compound; case; method; remark; result
N(Al)2(Ga) dangling-bond defect near the interfaces of Si3N4 with the polar faces of Al0.25Ga0.75N; 0.8 Å into the Al0.25Ga0.75N from interface 2, the N face, (000-1), of Al0.25Ga0.75N against Si3N4, total charge 0, reaction: N• + H2 → N-H + H; r²SCAN+rVV10; "one path at one site in one model; the released atom ends up bonded, not free; the H2 is bound to the site; not checked against measurements"; "relative energy of the transition state (zero: separated neutral dangling bond and H2 gas molecule) 0.23 eV; ΔE of reaction, isolated reactants to isolated products -0.11 eV"
near-interface N-Ga3 dangling bond for Si3N4 on GaN(1-100); 1.0 Å into the GaN from interface 2, total charge 0, reaction: N• + H2 → N-H + H; HISS; "one path at one site in one model; a doubtful saddle; no saddle lies above both ends; more than one step, with one saddle converged; not checked against measurements"; relative energy of the transition state (zero: separated neutral dangling bond and H2 gas molecule) 1.06 eV